formula	symmetry	system	functional	remark	result
Ca2TiVO6	P4/mmm	-	GGA-PBEsol	doubtful	mean density of states in a window of roughly ±0.2 eV centred on E_F 0.286 states/eV per atom
Zr3N2O3	Cmc21	under biaxial strain of -2% in the (100) plane	MACE-MPA-0 (machine-learned potential)	-	total energy per atom referenced to zero strain 8.811 meV per atom; half-trace of the in-plane stress tensor (compression negative) -4.925 GPa
WC	P63mc	lattice fixed to that of WN	LDA	-	mean density of states in a window of roughly ±0.2 eV centred on E_F 0.272 states/eV per atom; mean Fermi velocity ⟨v_F⟩ 3.797 10⁵ m/s
Cd2BeS2Se	P3m1	-	GGA-PBEsol	-	wavenumber of the lowest-lying optical phonon at the Brillouin zone centre (negative if imaginary) 31.21 1/cm
FeSi-type MnSi	-	under biaxial strain of -1.5% in the (001) plane	GGA-PBE	doubtful	total energy per atom referenced to zero strain 7.830 meV per atom
InB3N4	P-6m2	-	LDA	doubtful	mean density of states in a window of roughly ±0.2 eV centred on E_F 0.128 states/eV per atom
LiIn3O2	R-3m	-	GGA-PBEsol	-	mean atomic volume 19.3 A^3/atom
WMo3Se8	P-6m2	-0.5% uniaxial deformation along [1-100]	PET-MAD-S 1.6+D3(BJ) (machine-learned potential)	-	total energy per atom referenced to zero strain 0.248 meV per atom; σ (uniaxial, tension positive) -0.799 GPa